First-principles data

time-dependent LDA gives Mo3 Tc1 (space group Fm$\bar{3}$m, cubic) a main peak of electron energy loss by TDDFT of 25.2 eV.
r2SCAN+D4 gives As1 Mo2 Se3 Te1 (space group P$\bar{3}$m1, trigonal) a density of 6.61 g/cm³ and an energy above competing phases of 33 meV/atom.
r2SCAN+rVV10 gives Na2 O3 Si1 (space group Cmc2$_1$, orthorhombic) a density of 2.68 g/cm³, an energy above competing phases of -52 meV/atom and a cohesive energy of 5.19 eV/atom. In experiments on it, the density is 2.614 g/cm³.
DFT-r2SCAN gives Pt1 Sb1 Zr1 (space group F$\bar{4}$3m, cubic) a width of the hyperbolic range of photon energy of 0.00 eV, a chroma C* of 13, a lightness L* of 68, a redness a* of -4, a yellowness b* of -13 and a least plasma energy over polarisations of 3.58 eV.
r2SCAN+rVV10 predicts that B1 Be1 F5 (space group C2, monoclinic) has a density of 2.11 g/cm³ and a cohesive energy of 5.30 eV/atom.
r2SCAN+rVV10, from the optical spectrum gives Ni1 Te6 Y2 (space group Amm2, orthorhombic) a plasma energy of the free electrons of 5.86 eV.
DFT-r2SCAN predicts that Ag1 Li1 S4 Y2 (space group R$\bar{3}$m, rhombohedral) has a density-of-states mass of the electrons of 2.137 mₑ, an electron mass in the lightest direction of 0.636 mₑ, an electron mass in the heaviest direction of 2.203 mₑ, an electrons' distance to the next band at their edge of 0.41 eV, a density-of-states mass of the holes of 4.307 mₑ and a hole mass in the lightest direction of 0.62 mₑ.
r2SCAN, from the optical spectrum predicts that Al1 Li5 Sn1 Zn1 (space group R3m, rhombohedral) has a plasma energy of the free electrons of 6.07 eV.